DFT results

## otherwise clean Si(001)-2×1, with its top layer of Ge, reaction BH* → B* + H* (decomposition of an adsorbed fragment; the group's H moves to a surface Ge atom that is two bonds from its site) bridging the two atoms of one dimer (Ge and Ge), 2.36 nm² cell
r2SCAN+rVV10 results
remark: this method missed its lab check on barriers
activation barrier: 1.73 eV

## amorphous Si3N4 with 4.3 NH2 and 4.3 NH per nm², reaction N-H* + SiH(NMe2)3 → N-Si(NMe2)3* + H2 (SiH(NMe2)3 = tris(dimethylamino)silane), 1.16 nm² cell
HSE06-D3(BJ)//r2SCAN+rVV10 results
remark: r2SCAN+rVV10 missed its lab check on barriers; its edge-sharing tetrahedra may be unusually reactive; one patch of a glass that a learned potential made; the adsorbed and transition states count from slightly different forms of the surface; the slab has a lower form
activation energy from the adsorbed state: 1.91 eV

## Si(100)-(2×1), with one F on each dimer atom, etch step (*Si)2GeF2 + HF(g) → (*Si)GeF3 + *SiH (HF breaking the Ge-Si back bond; once the site has reacted with 1 F2; Ge in place of the reacting Si atom), 1.18 nm² cell
ωB97M-V//r2SCAN+rVV10 results
remark: r2SCAN+rVV10 missed its lab check on barriers
activation barrier relative to the adsorbed state: 2.09 eV
relative energy of the transition state, with the separated reactants as zero: 1.70 eV
Ea,rev: 2.00 eV
max_(i<j) (Ej − Ei) along the reaction path: 2.09 eV

## α-cristobalite SiO2 cut along the (101) plane and hydroxylated to 4.9 Q³ Si–OH groups per nm², etch step (*O)3Si(CH3) + H2O(g) → (*O)2Si(CH3)(OH) + *OH (H2O breaking the Si-O back bond), computational cell spanning 1.63 nm² in the surface plane
HSE06-D3(BJ)//r2SCAN+rVV10 with a CCSD(T) cluster correction results
remark: r2SCAN+rVV10 missed its lab check on barriers
activation barrier relative to the adsorbed reactants: 2.23 eV
transition-state energy minus the sum of the isolated reactant energies: 1.68 eV
activation energy of the reverse reaction: 1.61 eV

## amorphous Si2N2O substrate exposing 1.7 NH2, 3.4 OH and 3.4 NH sites per square nanometer, reaction O-H* + MoF6 → O-MoF5* + HF, cell footprint 1.18 nm²
HSE06-D3(BJ)//r2SCAN+rVV10 results
remark: r2SCAN+rVV10 missed its lab check on barriers; includes a surface proton's move; its edge-sharing tetrahedra may be unusually reactive; one patch of a glass that a learned potential made; the slab has a lower form
activation energy from the adsorbed state: 0.86 eV